According to HSE06, interstitial H in amorphous In-Sn-Zn oxide (In:Sn:Zn = 3:1:2) (mean over sites) (remark: a learned potential made the glass; not checked against measurements; only 6 of 18 sites gave a value; in r2SCAN it would probably ionise first at some sites; a larger cell would probably lower r2SCAN's barrier at most sites) has a minimum one-step migration barrier of H from a metal cation to a lattice oxygen, giving OH, in the -1 charge state of 0.84 eV.

According to HSE06, interstitial H in amorphous In-Hf oxide (In:Hf = 5:1) (mean over 3 sites with 2 In + 1 Hf around the hydroxyl's O) (remark: a learned potential made the glass; not checked against measurements) has a lowest single-hop barrier for proton transfer to another O, charge +1 of 0.96 eV.

According to HSE06, an O vacancy in amorphous In-Ga-Sn oxide (In:Ga:Sn = 4:1:1) (mean over 4 sites with 3 In + 1 Ga around the O site) (remark: a learned potential made the glass; not checked against measurements) has a lowest single-hop vacancy migration barrier, charge +2 of 0.54 eV.

At the r²SCAN level, an O vacancy in amorphous In2O3 (in cells of 150 atoms) (site-averaged) (remark: a learned potential made the glass; not checked against measurements) shows a lowest single-hop vacancy migration barrier, charge +2 of 0.61 eV.